Simulation summary

According to HSE06 ΔSCF, an O atom (bonded to 2 Al at 1.72 to 1.93 Å and 1 In at 2.11 Å; 2.4 Å from the defect's centre; 0.9 Å into the amorphous Al2O3 from the interface) at an O vacancy (charge +2; 0.1 Å into the amorphous In3GaZn2O8 from the interface) in a stack of amorphous Al2O3/amorphous In3GaZn2O8 heterostructure (remark: atoms' shifts narrowly missed their lab check; one small model of the interface; includes a wider rearrangement of the stack; atoms move off their sites) has a core-level O 1s binding-energy shift (relative to the mean line inside the amorphous Al2O3 without the defect) of -0.08 eV.

At the HSE06+D3(BJ) level, H at an N vacancy near the interface of hexagonal BN with monolayer MoS2 (1.8 Å into the h-BN from interface 1) (remark: one site in one model; includes a wider rearrangement of the stack; not checked against measurements) shows a binding energy (positive if bound) relative to interstitial H 3.6 Å into the h-BN (Fermi level at the VBM of monolayer MoS2) of 0.00 eV.

At the TASK level, N on O's site near the interface of amorphous Al2O3 on amorphous InGaZnO4 (6.5 Å into the amorphous InGaZnO4 from interface 1) (remark: one site in one model; one charge is only metastable; the glass itself may hold the carrier; includes a wider rearrangement of the stack; a lower state of another sort isn't counted; an unsure charge correction; its depth differs with its charge; the same calculation in HSE06 missed its lab check) shows a transition level above valence band of amorphous InGaZnO4 (+6/+5) of -0.72 eV.

According to optB88-vdW//rev-vdW-DF2, the reaction Ti(N(CH3)2)2Cl2* + SiI3* → Ti(N(CH3)2)2Cl* + SiClI3* on Si-terminated C49-TiSi2(021) (axes a < c < b) (remark: the same calculation in rev-vdW-DF2 missed its lab check; the surface itself rearranges; an adsorbate has partly split; further bonds break past the saddle; the top lies below the separated reactants or products) has an activation barrier from the separately adsorbed reactants of 0.89 eV.

At the PBE0-D3(BJ) level, gaseous RhCl(CO)2 (10 Pa in N2 diluent (100 Pa)) (remark: not checked against measurements) shows a log10 of the equilibrium fraction of formula units that are monomers (100 °C) of -10.0, a log10 of the equilibrium fraction of formula units that are monomers (200 °C) of -6.4, a log10 of the equilibrium fraction of formula units that are monomers (300 °C) of -4.0 and a log10 of the equilibrium fraction of formula units that are monomers (400 °C) of -2.3.

According to r²SCAN+rVV10 on rescaled rev-vdW-DF2 geometries, substitutional H at a site 2.3 Å below the Pd(111) surface (H against the vacancy wall, formation of the vacancy counted) (remark: the same calculation in rev-vdW-DF2 missed its lab check on pure metals) has a substitution energy (H taken from gaseous ½ H2, Pd returned to solid Pd) of 0.75 eV and a segregation energy (from the like site 4.5 Å deep, negative if this site is favored) of -0.16 eV.

According to HSE06 on r²SCAN geometries, an O atom (bonded to 1 In, 1 Ga and 1 Zn; 3.25 Å from the defect) at an O vacancy with one H 2.2 Å away (charge -1; as H on metal; the missing O was bonded to 3 In and 1 Ga; the metals nearest to the vacant site are Ga at 1.6 Å, In at 2.2 Å, In at 2.5 Å, In at 2.5 Å and Ga at 3.4 Å) in a-In–Ga–Zn–O with cation ratio In:Ga:Zn = 2:1:2 (remark: such values missed their lab check; a learned potential made the glass; it may ionize in a larger cell; metals trap two of the electrons, and in HSE06 such forms are almost never as stable as charge +1) has a quadrupole coupling C_Q of ¹⁷O of 5.31 MHz.

At the HSE06 level, a pair made of W substituting for In and Zn on the Ga site (W(In)–Zn(Ga)) in indium gallium zinc oxide (P2/m, monoclinic) (Ga and Zn arranged in rows, spin-1/2 defect of charge +1, on the In site surrounded by 6 O at 2.19 Å on average, symmetry close to C1) shows a net spin on all the Ga atoms of 0.01 electrons, a net spin on all the In atoms of 0.03 electrons, a net spin on all the O atoms of 0.19 electrons, a net spin on all the W atoms of 0.77 electrons and a net spin on all the Zn atoms of 0.01 electrons.

At the r²SCAN+rVV10 level, a 4-atom Au cluster on bare CoSi2(111), ending in a Si-Co-Si trilayer (lowest flat-lying form) shows a shortest Au-Au distance within the cluster of 2.74 Å, a shortest distance to a surface Si atom of 2.45 Å, a net Bader charge on the cluster of -1.56 e, a net Hirshfeld spin moment on the cluster of 0.0 μB and an adhesion energy against the free cluster frozen in this shape (positive if bound) of 10.00 eV.

According to ωB97M-V/C-PCM//B3LYP-D4, aqueous-phase scission of the molybdenum–oxygen bond in MoO2(OH)-OMoO2OH (a molecular model for MoO3) by the OH⁻ ion (4 more waters included explicitly, 1 mol dm⁻³ etchant, proceeds by hydrolysis) (remark: this method missed its lab check; the change with temperature is unreliable; the metal has fewer neighbors than in many solids, so may react far more easily than its film; the metal may hold too few waters; ωB97M-V's barriers on metals are below measured ones; forms with a further bridge, which can be much lower, were left out) has a log10 of the Eyring rate per bond in s⁻¹ (80 °C, 1 mol/L of etchant) of 9.5.

At the r2SCAN level, a pair made of Hf substituting for In and N substituting for O (Hf(In)–N(O)) in bixbyite diindium trioxide (charge state 0, at the In site coordinated by 6 O at 2.13–2.23 Å) (remark: such values missed their lab check) shows an initial-state O 1s binding-energy shift from the perfect crystal (one atom 2.3 Å from the defect's centre, the lower in value of 2 sorts there) of -0.16 eV, an initial-state O 1s binding-energy shift from the perfect crystal (one atom 2.3 Å from the defect's centre, the higher in value of 2 sorts there) of -0.10 eV, an initial-state O 1s binding-energy shift from the perfect crystal (one atom 2.5 Å from the defect's centre) of 0.06 eV, an initial-state O 1s binding-energy shift from the perfect crystal (one atom 2.6 Å from the defect's centre) of 0.05 eV, an initial-state O 1s binding-energy shift from the perfect crystal (one atom 3.0 Å from the defect's centre) of 0.06 eV and an initial-state O 1s binding-energy shift from the perfect crystal (one atom 3.2 Å from the defect's centre) of -0.19 eV.

According to ωB97M-V//ωB97X-D3(BJ), the reactant complex of the gas-phase abstraction W((CH3)3CN)2(N(CH3)2)2 + CH3 → W((CH3)3CN)2(CH3NCH2)(N(CH3)2) + CH4 (doublet) (remark: not checked against measurements) has an enthalpy at 298 K relative to the separated reactants of -9.7 kJ/mol.

According to HSE06, a pair made of Ca substituting for Y and Ca substituting for Y (Ca(Y)–Ca(Y)) in cubic yttrium sesquioxide (Ia-3, cubic) (charge -1, spin 1/2, on the Y site with 6 O at a mean 2.28 Å and the Y site with 6 O at a mean 2.28 Å, about C1 symmetry, nucleus: Ca with 6 O at 2.24 to 2.63 Å, part of the defect, 2.63 Å from the atom with the most spin) (remark: this charge is never the stable one; the isotropic part lacks core polarization) has a principal ⁴³Ca hyperfine value (smallest in size) of 2.29 MHz, a principal ⁴³Ca hyperfine value (middle in size) of 5.20 MHz and a principal ⁴³Ca hyperfine value (largest in size) of 5.23 MHz.

At the PBEsol level, the band of the Si-O stretch of OH bonded to Hf and Si (one mode per cell) at the reacting site after the step (O)2HfCl2* + H2O → (O)2HfCl(OH)* + HCl (earlier: HfCl4 binds at O-H and loses Cl as HCl, then the grafted group loses Cl as HCl to another O-H) on amorphous SiO2 with 4.1 OH/nm² (lateral cell size 1.5 nm²) (remark: one small patch, and a learned potential made the glass; the product may have lower forms) shows a mean length of the stretching bonds of 1.685 Å.

According to r2SCAN, an In atom (with a share of the trapped electrons; neighbours O at 2.12, 2.20, 2.21 and 2.34 Å; nearest metal Ga at 2.69 Å; 4.77 Å from the defect) at interstitial H (charge -1; as a hydroxyl; nearest metals Ga at 2.3 Å, In at 2.5 Å, Ga at 2.5 Å, In at 2.6 Å and In at 2.9 Å) in a-In–Ga–Zn–O with cation ratio In:Ga:Zn = 3:2:1 (remark: not checked against measurements; a learned potential made the glass; metals trap two of the electrons, and in HSE06 such forms are almost never as stable as charge +1; includes a lasting rearrangement of the glass; without the cell's charged background, about 0.2 eV higher per unit of positive charge; with the core hole its sign may differ) has an initial-state In 1s binding-energy shift (relative to its element's mean in the defect-free film) of 0.32 eV and an initial-state In 1s binding-energy shift (relative to the same atom without the defect) of 0.17 eV.

At the HSE06 on r²SCAN geometries level, an O atom (bonded to 3 In; to 4 In without the defect; 3.32 Å from the defect) at interstitial H (charge -1; as a hydroxyl; nearest metals In at 2.5 Å, In at 2.5 Å, In at 2.8 Å, In at 3.0 Å and In at 3.3 Å) in amorphous InGaO_x (In/Ga = 3/1) (remark: such values missed their lab check; a learned potential made the glass; it may ionize in a larger cell; metals trap two of the electrons, and in HSE06 such forms are almost never as stable as charge +1; includes a lasting rearrangement of the glass; the sign means little, as η is near 1) shows a quadrupole coupling C_Q of ¹⁷O of 3.11 MHz.